KInCl3F (P-6c2) / HSE06 / calculated band gap Eg 5.4 eV
BiGeI (R-3m) / rev-vdW-DF2 / density 6.27 g/cm^3 / E_compound − E_competing phases 138 meV atom⁻¹ / electronic density of states at the Fermi level N(EF) 0.11 per eV per atom
orthorhombic Rb2GeI2Br2 (Fmm2) / r2SCAN, of the electrons alone, at long wavelengths / n_max − n_min 0.263 / index of refraction 2.189
ThSbSe (P4/nmm) / PBEsol / 300 K nanowire resistivity for a square cross section 8 nm on a side 26.8 μΩ·cm
hexagonal LuPdCd (P-62m) / PBE / formation energy from the elements -0.7 eV/atom
Ba3Ho4O9 (R-3c) / r2SCAN (remark: 4f levels left out) / calculated band gap Eg 4.4 eV
trigonal Mo2TcH (P-3m1) / PBEsol / formation energy from the elements 0.1 eV/atom
orthorhombic WNiB2 (Pmma) / r2SCAN / cell volume per atom 9 Å^3/atom
rhombohedral WSeS (tungsten sulfoselenide) (R3m) / r2SCAN+rVV10 / cell volume per atom 19 Å^3/atom
orthorhombic Y2GeTe7 (Cmmm) / r2SCAN+D4 / cell volume per atom 30 Å^3/atom
orthorhombic TlNbS3 (Pnma) / r2SCAN+rVV10 / electron effective mass for density of states calculations 1.60 m_0 / electron effective mass in the lightest direction 0.40 m_0 / maximum directional electron effective mass 2.47 m_0 / energy separation to the next conduction band at the CBM 0.19 eV / density of states effective mass of holes mdh 1.79 m_0 / effective hole mass mh* along the direction of smallest mass 1.11 m_0
monoclinic Pb3O2(SeO4) (P21/m) / r2SCAN+rVV10 / formation energy from the elements -1.2 eV/atom